## NiF2(110), reaction Ni(py)* + 2 F* → Ni vacancy + NiF2(py)(g) (py = pyridine) at a top Ni atom (originally bonded to 5 F), 1.20 nm² cell
rev-vdW-DF2//r²SCAN+rVV10 results
remark: not checked against measurements
energy cost of releasing the etch product from the surface into the gas phase: 4.67 eV

## (001) surface of CuCl₂, reaction Cu(CH3COO)* + Cl* → Cu vacancy + CuCl(CH3COO)(g) at a top Cu atom (originally bonded to 4 Cl), 1.67 nm² cell
RPBE//r²SCAN+rVV10 results
remark: not checked against measurements; a lower magnetic state may exist; its electronic state is in doubt
energy cost of releasing the etch product from the surface into the gas phase: 0.34 eV